The (100) surface of BaCoTe2O8 in C2/m (4.2 Å film) was studied in r²SCAN+rVV10 (remark: doubtful: it includes the strain energy of another functional's geometry), where its surface energy γ equals 0.82 J/m^2. The (11-20) surface of RuPtAl4 in R-3m (4.1 Å film) was studied in BEEF-vdW (remark: doubtful: it includes the strain energy of another functional's geometry), where its surface energy γ equals 1.44 J/m^2. The (110) surface of MgRh5Zn4 in P4/mmm (6.4 Å film) was studied in PBEsol, where its surface energy γ equals 1.95 J/m^2. Within HSE06, the (010) surface of Zr2CoGe2 in C2/m (3.9 Å film) (remark: doubtful: it includes the strain energy of another functional's geometry) is found to have a surface energy γ of 2.14 J/m^2. Within r²SCAN+SOC, the (11-20) surface of Ta3NbC2N2 in P-6m2 (7.4 Å film) (remark: doubtful: it includes the strain energy of another functional's geometry) is found to have a surface energy γ of 2.91 J/m^2. Within HSE06, the (11-20) surface of BaPdP in P63/mmc (4.2 Å film) (remark: doubtful: it includes the strain energy of another functional's geometry) is found to have a surface energy γ of 0.77 J/m^2. The (10-10) surface of Sc6WSb2 in P-62m (6.5 Å film) was studied in r²SCAN+SOC (remark: doubtful: it includes the strain energy of another functional's geometry), where its surface energy γ equals 1.02 J/m^2. Within HSE06, the (110) surface of Ti2Nb2CN3 in P4mm (10.8 Å film) (remark: doubtful: it includes the strain energy of another functional's geometry) is found to have a surface energy γ of 1.30 J/m^2.